* bare Ru(0001), H2O adsorbed on a full inhibitor layer of hexamethyldisilazane (bound by SiMe3(NHSiMe3) → Si2C6H18N* + ½ H2; 1.9 per nm²), 1.57 nm² cell: r2SCAN+rVV10 nearest-neighbor distance from the molecule's O to surface Ru 2.23 angstrom, nearest-neighbor distance from the molecule's H to surface N 1.71 angstrom, relative lengthening of the molecule's most elongated O-H bond upon adsorption 5 %, q$_{Bader}$ of the adsorbed molecule -0.02 e